Simulation summary

Mg5HfIr6 in Cmmm by r²SCAN -> width of hyperbolic range 0.00 eV, mean interband ε2 from 800 to 2500 nm 14
Pt$_2$Te in P6$_3$/mmc by r²SCAN -> width of hyperbolic range 0.00 eV, mean interband ε2 from 800 to 2500 nm 37
Y6Rh5Zn in Immm by r²SCAN -> width of hyperbolic range 0.00 eV, mean interband ε2 from 800 to 2500 nm 34
Ti3Ag in P4/nmm by r²SCAN -> width of hyperbolic range 0.00 eV, mean interband ε2 from 800 to 2500 nm 42
Mg$_6$In$_5$Sb in P2/m by r²SCAN -> width of hyperbolic range 0.00 eV, mean interband ε2 from 800 to 2500 nm 50
CrNi$_6$Al in P4/mmm by r²SCAN -> width of hyperbolic range 0.00 eV, mean interband ε2 from 800 to 2500 nm 53
Y2ScCu6 in P6/mmm by r²SCAN -> width of hyperbolic range 0.00 eV, mean interband ε2 from 800 to 2500 nm 42
Sr2Ir3AuGa4 in P-4m2 by r²SCAN -> width of hyperbolic range 0.00 eV, mean interband ε2 from 800 to 2500 nm 45
Sr$_5$Pt$_2$Ag in I4/mcm by r²SCAN -> width of hyperbolic range 0.00 eV, mean interband ε2 from 800 to 2500 nm 28
Mg$_5$Ir$_6$Sn in Cmmm by r²SCAN -> width of hyperbolic range 0.00 eV, mean interband ε2 from 800 to 2500 nm 9.0
Nb$_3$VB$_7$ in Cmcm by r²SCAN -> width of hyperbolic range 0.00 eV, mean interband ε2 from 800 to 2500 nm 61
Sr$_2$Au$_3$Ga$_4$Sn in P-4m2 by r²SCAN -> width of hyperbolic range 0.00 eV, mean interband ε2 from 800 to 2500 nm 38
Mg$_3$Ni$_9$GeC$_2$ in P-3m1 by r²SCAN -> width of hyperbolic range 0.00 eV, mean interband ε2 from 800 to 2500 nm 45
Ca$_2$Pd$_3$AuAs$_4$ in P-4m2 by r²SCAN -> width of hyperbolic range 0.00 eV, mean interband ε2 from 800 to 2500 nm 40
CaScZn17 in R3m by r²SCAN -> width of hyperbolic range 0.00 eV, mean interband ε2 from 800 to 2500 nm 57
TiNb2Mo6 in P-1 by r²SCAN -> width of hyperbolic range 0.00 eV, mean interband ε2 from 800 to 2500 nm 51
Rh$_7$Sn$_3$B$_2$ in Cmmm by r²SCAN -> width of hyperbolic range 0.00 eV, mean interband ε2 from 800 to 2500 nm 36
InSn$_2$Bi in P4/mmm by r²SCAN+rVV10 -> width of hyperbolic range 0.00 eV, mean interband ε2 from 800 to 2500 nm 49
Mg2Ir2Si3 in C2/m by r²SCAN -> width of hyperbolic range 0.00 eV, mean interband ε2 from 800 to 2500 nm 23
Y$_2$Ni$_3$CuGe$_4$ in P-4m2 by r²SCAN -> width of hyperbolic range 0.00 eV, mean interband ε2 from 800 to 2500 nm 28
SrSn$_4$ in Cmcm by r²SCAN -> width of hyperbolic range 0.00 eV, mean interband ε2 from 800 to 2500 nm 62
Ca$_2$PdPt$_2$ in Immm by r²SCAN -> width of hyperbolic range 0.00 eV, mean interband ε2 from 800 to 2500 nm 27
Sc$_2$MgAu$_4$In in R-3m by r²SCAN -> width of hyperbolic range 0.00 eV, mean interband ε2 from 800 to 2500 nm 41
Ta$_8$NbMo$_2$ in C2/m by r²SCAN -> width of hyperbolic range 0.00 eV, mean interband ε2 from 800 to 2500 nm 39
Zr$_4$C$_2$Bi in R-3m by r²SCAN -> width of hyperbolic range 0.00 eV, mean interband ε2 from 800 to 2500 nm 40
YZrGa in I4/mmm by r²SCAN -> width of hyperbolic range 0.00 eV, mean interband ε2 from 800 to 2500 nm 38
MgAgIn in P-62m by r²SCAN -> width of hyperbolic range 0.00 eV, mean interband ε2 from 800 to 2500 nm 48
SrRh2Si in P63/mmc by r²SCAN -> width of hyperbolic range 0.00 eV, mean interband ε2 from 800 to 2500 nm 34
MgPd$_8$P$_2$ in C2/m by r²SCAN -> width of hyperbolic range 0.00 eV, mean interband ε2 from 800 to 2500 nm 40
MgAg$_2$Ga in P4/mmm by r²SCAN -> width of hyperbolic range 0.00 eV, mean interband ε2 from 800 to 2500 nm 32
Bi2AsS in R-3m by r²SCAN+rVV10 -> width of hyperbolic range 0.00 eV, mean interband ε2 from 800 to 2500 nm 37
Ni2IrAu in P4/mmm by r²SCAN -> width of hyperbolic range 0.00 eV, mean interband ε2 from 800 to 2500 nm 72